DFT results

Task: estimate the r2SCAN result for a nearest-neighbor Zr_Y–F_O pair in cubic yttrium sesquioxide (most favourable atomic arrangement for each defect charge) (remark: not checked against measurements).
Answer: relaxation volume of the defect with charge 0 0.6 Å3, biaxial strain coefficient of the defect formation energy ((001) plane, tensile positive), lowest value over all orientations, charge state 0 -29 meV/%, (dE_f/dε_∥)_max over orientations, (001) biaxial strain, tension positive, q = 0 12 meV/%, strain derivative of the defect formation energy for uniaxial stress along [110] (tensile strain positive), charge state 0, minimum over defect orientations -30 meV/% and maximum ∂E_form/∂ε over orientations, uniaxial tension along [110] with lateral relaxation, charge state 0 39 meV/%

Task: estimate the HSE06 result for a nearest-neighbor H_i–Sc_Al pair in wurtzite aluminium nitride (No. 186) (most favourable atomic arrangement for each defect charge) (remark: not checked against measurements).
Answer: relaxation volume in charge state -1 with the Fermi level at the valence band maximum 10.7 Å3, relaxation volume at charge -1, Fermi level at the bottom of the conduction band 3.7 Å3, ∂E^f/∂ε_biax, (001) plane, tensile ε > 0, q = -1, E_F = VBM -306 meV/%, dE_f/dε for uniaxial stress ∥ [100] (ε > 0 in tension, q = -1, E_F = E_VBM, min. over orientations) -117 meV/% and maximum strain derivative of the defect formation energy over orientations, uniaxial tension along [100], charge state -1, Fermi level at the VBM -91 meV/%

Q: What does r2SCAN give for a nearest-neighbor F_i–Mg_Si pair in 4H-carborundum (most favourable atomic arrangement for each defect charge) (remark: not checked against measurements)?
A: The relaxation volume of the defect with charge 0 is 15.5 Å3, the strain derivative of the formation energy in charge state 0 under tensile biaxial strain in the (001) plane is -325 meV/%, the strain derivative of the defect formation energy for uniaxial stress along [100] (tensile strain positive), charge state 0, minimum over defect orientations is -152 meV/% and the maximum ∂E_form/∂ε over orientations, uniaxial tension along [100] with lateral relaxation, charge state 0 is -119 meV/%.

Task: estimate the HSEsol result for In on Al's site in α-Al2O3 (R-3c) (in its lowest form at each charge) (remark: not checked against measurements).
Answer: relaxation volume of the defect with charge 0 9.8 Å3, strain derivative of the formation energy in charge state 0 under tensile biaxial strain in the (001) plane -286 meV/% and dE_f/dε (uniaxial stress ∥ [100], tensile ε > 0, q = 0) -101 meV/%

Q: What does HSE06 give for N on O's site next to a vacancy of O in HfSiO4 (I41/amd) (in its lowest form at each charge) (remark: not checked against measurements)?
A: The relaxation volume in charge state +2 with the Fermi level at the valence band maximum is 4.6 Å3 and the relaxation volume at charge +2, Fermi level at the bottom of the conduction band is 12.5 Å3.

Task: estimate the r2SCAN result for a nearest-neighbor O_As–Ga_As pair in zinc-blende gallium monoarsenide (No. 216) (most favourable atomic arrangement for each defect charge).
Answer: relaxation volume of the defect with charge 0 -10.1 Å3, biaxial strain coefficient of the defect formation energy ((001) plane, tensile positive), lowest value over all orientations, charge state 0 29 meV/%, (dE_f/dε_∥)_max over orientations, (001) biaxial strain, tension positive, q = 0 70 meV/%, strain derivative of the defect formation energy for uniaxial stress along [110] (tensile strain positive), charge state 0, minimum over defect orientations -29 meV/% and maximum ∂E_form/∂ε over orientations, uniaxial tension along [110] with lateral relaxation, charge state 0 86 meV/%

Task: estimate the HSE06 result for a nearest-neighbor H_i–C_N pair in sinoite (disilicon dinitride oxide) (most favourable atomic arrangement for each defect charge) (remark: not checked against measurements).
Answer: relaxation volume of the defect with charge 0 2.6 Å3, strain derivative of the formation energy in charge state 0 under tensile biaxial strain in the (001) plane -17 meV/% and dE_f/dε (uniaxial stress ∥ [100], tensile ε > 0, q = 0) -2 meV/%

Q: What does DD-r²SCAN give for a nearest-neighbor Sr_Zr–Ge_Zr pair in m-zirconium(IV) oxide (most favourable atomic arrangement for each defect charge) (remark: the pair may not be bound; not checked against measurements)?
A: The relaxation volume in charge state -4 with the Fermi level at the valence band maximum is 27.1 Å3, the relaxation volume at charge -4, Fermi level at the bottom of the conduction band is 25.9 Å3, the ∂E^f/∂ε_biax, (001) plane, tensile ε > 0, q = -4, E_F = VBM is -520 meV/% and the ∂E_form/∂ε for [100] uniaxial loading with free lateral relaxation, tensile strain positive, charge -4, Fermi energy at the VBM is -296 meV/%.